Computed values

## bare Cu(111) versus methylated amorphous SiO2 (a model of SiOCH), with 2.8 Si-CH3 and 1.4 OH per nm², initial uptake of SiH2I2 after the inhibitor butanethiol (100 Pa; a full layer wherever it stays), precursor at 10 Pa
transition-state theory on rev-vdW-DF2//r2SCAN+rVV10 (no better than guessing on published processes) results
remark: this method missed its lab check on sticking probabilities; first steps on ideal surfaces, not a film's selectivity; one patch of a glass that a learned potential made; the limits are for a further step that takes 1 s or no time; the slab may have a lower form; this approach missed its lab check on selectivity
lower limit of log10 of the uptake rate on Cu(111) over that on SiOCH (250 °C): -14.8
upper limit of log10 of the uptake rate on Cu(111) over that on SiOCH (250 °C): -12.3